Compound	Space group	Method	N(E) within ~0.2 eV of E_F [states/eV per atom]
SrCdO2	P4/mmm	MS-PBEl	0.092